1. [Cr(NH₃)₃(OH)(H₂O)₂]²⁺(aq), quartet state, octahedral geometry: ωB97M-V/SMD//B3LYP-D4 with no outer waters lowest Wiberg bond order from Cr to ammonia 0.36, highest Wiberg bond order from Cr to ammonia 0.41, Cr–OH Wiberg bond index 0.67, smallest Cr–O(water) Wiberg bond index (WBI) 0.25, WBI_max(Cr–OH₂) 0.28